[rVV10] ordered Sn0.5Ge1.5O3 (space group No. 146), P = 1 GPa: volume = 14.3 Å³/atom
[HSE06 hybrid DFT] GaAlB2N4 (space group Pm), +3% biaxial strain in the (010) plane: calculated band gap = 4.74 eV
[r2SCAN+D4] ordered BeZnS1.5Se0.5 (space group No. 6): mean electronic relative permittivity = 5.433, long-wavelength refractive index (mean over directions) = 2.331
[PET-MAD-S 1.6 (machine-learned potential)] ordered Ba0.5Sr0.5F (space group No. 166) (remark: without LO-TO splitting): highest zone-center phonon frequency = 282 cm-1